| Formula | Space group | Method | Shear modulus [GPa] | Young's modulus [GPa] | Poisson ratio | Density [g/cm³] | Hydrostatic bulk modulus [GPa] | Universal anisotropy index | observed |
|---|---|---|---|---|---|---|---|---|---|
| CuHfSi₂ | P4/nmm, no. 129 | r²SCAN | 93.9 | 231 | 0.23 | 8.22 | 142 | 0.51 | - |
| Co₄RhTa | F-43m, no. 216 | r²SCAN | 76.9 | 208 | 0.35 | 11.7 | 231 | 0.01 | - |
| C15 Ir₂Tm | - | r²SCAN | 97.0 | 254 | 0.31 | 17.6 | 224 | 0.24 | - |
| MnO₈Re₂ | C2/m, no. 12 | r2SCAN+U+rVV10 | 19.6 | 45.7 | 0.16 | 5.78 | 15.8 | 4.0 | MnO8Re2 (phase not stated): density 5.12 g/cm³ |
| In3Te2Se | I4/mmm | r2SCAN+rVV10 | 16.3 | 44.2 | 0.36 | 6.68 | 51.1 | 0.23 | - |
| Al₁₆Pd₇Zr₆ | Fm-3m, no. 225 | r²SCAN | 90.1 | 223 | 0.24 | 6.05 | 141 | 0.07 | - |
| F₂Mg₂O₃Se | Pnma, no. 62 | r²SCAN | 53.4 | 130 | 0.22 | 3.78 | 76.5 | 0.16 | - |
| CrSi₂W | P4mm, no. 99 | r²SCAN | 158 | 389 | 0.23 | 9.47 | 240 | 0.75 | - |
| Ga₄Ir₅Sr₂ | Fmmm, no. 69 | r²SCAN | 54.7 | 144 | 0.31 | 11.3 | 125 | 0.31 | - |
| alpha-FeP4 | P21/c | r²SCAN | 124 | 289 | 0.16 | 4.15 | 143 | 0.24 | density 4.13 g/cm³ (monoclinic, 298 K, X-ray density) |
| BaCa₂O₇Ti₂ | I4/mmm, no. 139 | r²SCAN | 95.5 | 239 | 0.25 | 4.66 | 160 | 0.02 | - |
| Mo₃Ta₅ | P2/m, no. 10 | r²SCAN | 73.8 | 200 | 0.35 | 14.6 | 228 | 0.66 | - |
| Ge₆Ir₄La | I-42m, no. 121 | r²SCAN | 67.6 | 178 | 0.32 | 11.2 | 161 | 1.6 | - |
| BiCoSe | P2₁3, no. 198 | r²SCAN | 70.7 | 172 | 0.22 | 9.99 | 101 | 0.11 | - |
| AlAs₃O₉ | Cc, no. 9 | r²SCAN | 42.9 | 104 | 0.22 | 3.88 | 58.6 | 0.47 | - |
| Mg₅Sc₂Zr | Amm2, no. 38 | r²SCAN | 31.8 | 79.6 | 0.25 | 2.78 | 53.0 | 4.3 | - |